DD-PBE0 on HSE06 geometries gives a selenium-vacancy complex in c-Si (charge -1, spin 1/2, about Cs symmetry, nucleus: Si with 4 Si at 2.37 to 2.43 Å, 2.43 Å from the atom with the most spin, mean of 2 alike) (remark: sensitive to the k-mesh) a net spin on the atom (in its Voronoi cell) of 0.062 electrons.